* UCsO<sub>3</sub>Br (P2<sub>1</sub>/m): hybrid DFT (HSE06) calculated E<sub>g</sub> (direct) 3.631 eV
* AlRu<sub>6</sub>Si (P4/mmm): DFT (PBEsol) formation enthalpy 0.03 eV per atom
* NpO<sub>2</sub>F<sub>2</sub> (R-3m): HSE06+D3(BJ) volume per atom 14.9 A^3/atom
* Cu<sub>4</sub>CaAs<sub>2</sub> (P4<sub>2</sub>/mnm), on the lattice of CaCu4P2: DFT (PBEsol) mean density of states in a window of roughly ±0.4 eV centred on E<sub>F</sub> 0.223 states/eV per atom
* ZnMgC (P4<sub>2</sub>/mmc): HSE06+BSE median energy of optical excitations 3.793 eV
* GaSe (I4/mmm): hybrid DFT (HSE06) calculated band gap 0.00 eV; vs experiment: GaSe (phase not stated): band gap = 2.13 eV
* ordered LiTaSe<sub>0.5</sub>Te<sub>1.5</sub> (P3m1), at 2 GPa: PET-OMat-S+D3(BJ) (machine-learned potential) volume per atom 19.8 A^3/atom
* InBP<sub>2</sub> (P3m1), +0.75% biaxial strain in the (0001) plane: DFT (r2SCAN) calculated band gap 0.00 eV
* MnFe3PtNi (Pmm2), at 2.5 GPa: HSE12 calculated band gap 0.00 eV
* SnFe<sub>4</sub>Ti<sub>3</sub> (P4/mmm): SCAN formation enthalpy -0.22 eV per atom
* VTi<sub>2</sub>SSe<sub>5</sub> (P3m1), +4.5% shear strain between [11-20] and [1-100]: HSE06+D3(BJ) calculated band gap 0.00 eV
* InB<sub>4</sub>N<sub>3</sub>P<sub>2</sub> (R3m): PET-MAD-S 1.6 (machine-learned potential) stiffness matrix element C44 87.38 GPa, isotropic Poisson ratio (VRH) 0.382
* 4H-SnS2 (P63mc): rev-vdW-DF2 absorption edge at α = 10 μm⁻¹ 2.053 eV, optical reflectivity at a wavelength of 589 nm 32.81 %, n(589 nm) 3.600, optical extinction coefficient at a wavelength of 589 nm 0.521, n(193 nm) 1.913, optical extinction coefficient at a wavelength of 193 nm 2.826; vs experiment: SnS2 (P-3m1): refractive index = 2.85 (at 589 nm, middle principal value)
* Nb<sub>2</sub>Hf<sub>2</sub>B<sub>3</sub> (C2/m), -1% biaxial strain in the (001) plane: PET-OMAD-S (machine-learned potential) volume per atom 14.4 A^3/atom
* Ti<sub>6</sub>ZrC<sub>2</sub>N<sub>5</sub> (Cm), -2% uniaxial strain along [010]: GFN1-xTB (tight binding) volume per atom 9.4 A^3/atom
* ordered MgS<sub>0.125</sub>Se<sub>0.875</sub> (P3m1): DFT (r2SCAN) volume per atom 25.7 A^3/atom